Crystal; Space group; Method; Result
ordered LaTe0.5S0.5; R-3m, No. 166; r2SCAN+rVV10; "mean atoms-in-molecules (AIM) basin volume for La 23.8 Å3; mean atoms-in-molecules (AIM) basin volume for Te 41.2 Å3; mean atoms-in-molecules (AIM) basin volume for S 28.4 Å3"
KTl2WCl8; P2/m; r2SCAN+U+rVV10; "mean atoms-in-molecules (AIM) basin volume for K 22.2 Å3; mean atoms-in-molecules (AIM) basin volume for Tl 31.5 Å3; mean atoms-in-molecules (AIM) basin volume for W 11.9 Å3; mean atoms-in-molecules (AIM) basin volume for Cl 31.3 Å3"
Pd8In2P; Immm; DFT-r2SCAN; "mean atoms-in-molecules (AIM) basin volume for Pd 16.6 Å3; mean atoms-in-molecules (AIM) basin volume for In 14.8 Å3; mean atoms-in-molecules (AIM) basin volume for P 12.3 Å3"
CaMg2BiN; P4/mmm; DFT-r2SCAN; "mean atoms-in-molecules (AIM) basin volume for Ca 12.6 Å3; mean atoms-in-molecules (AIM) basin volume for Mg 6.6 Å3; mean atoms-in-molecules (AIM) basin volume for Bi 48.1 Å3; mean atoms-in-molecules (AIM) basin volume for N 21.8 Å3"
Nb2RhGa3; P63/mmc, No. 194; DFT-r2SCAN; "mean atoms-in-molecules (AIM) basin volume for Nb 16.0 Å3; mean atoms-in-molecules (AIM) basin volume for Rh 18.2 Å3; mean atoms-in-molecules (AIM) basin volume for Ga 13.8 Å3"
CuPd5Se8; F-43m, No. 216; DFT-r2SCAN; "mean atoms-in-molecules (AIM) basin volume for Cu 15.7 Å3; mean atoms-in-molecules (AIM) basin volume for Pd 17.0 Å3; mean atoms-in-molecules (AIM) basin volume for Se 23.6 Å3"
Ba2CuGa3; Pmm2, No. 25; DFT-r2SCAN; "mean atoms-in-molecules (AIM) basin volume for Ba 29.6 Å3; mean atoms-in-molecules (AIM) basin volume for Cu 24.2 Å3; mean atoms-in-molecules (AIM) basin volume for Ga 27.8 Å3"
Y6Fe2Zn; Immm, No. 71; DFT-r2SCAN; "mean atoms-in-molecules (AIM) basin volume for Y 22.4 Å3; mean atoms-in-molecules (AIM) basin volume for Fe 28.6 Å3; mean atoms-in-molecules (AIM) basin volume for Zn 38.1 Å3"
Li2YAsO; P4/mmm, No. 123; DFT-r2SCAN; "mean atoms-in-molecules (AIM) basin volume for Li 3.5 Å3; mean atoms-in-molecules (AIM) basin volume for Y 14.2 Å3; mean atoms-in-molecules (AIM) basin volume for As 38.2 Å3; mean atoms-in-molecules (AIM) basin volume for O 16.9 Å3"
Zn6Ga2Al; P-1, No. 2; DFT-r2SCAN; "mean atoms-in-molecules (AIM) basin volume for Zn 14.8 Å3; mean atoms-in-molecules (AIM) basin volume for Ga 17.7 Å3; mean atoms-in-molecules (AIM) basin volume for Al 13.1 Å3"
AgAlCr4Te8; F-43m; r2SCAN+rVV10; "mean atoms-in-molecules (AIM) basin volume for Ag 24.4 Å3; mean atoms-in-molecules (AIM) basin volume for Al 9.3 Å3; mean atoms-in-molecules (AIM) basin volume for Cr 12.4 Å3; mean atoms-in-molecules (AIM) basin volume for Te 36.5 Å3"
ordered Hf0.5Zr1.5Ir; Pmc21, No. 26; DFT-r2SCAN; "mean atoms-in-molecules (AIM) basin volume for Hf 16.0 Å3; mean atoms-in-molecules (AIM) basin volume for Zr 15.0 Å3; mean atoms-in-molecules (AIM) basin volume for Ir 30.7 Å3"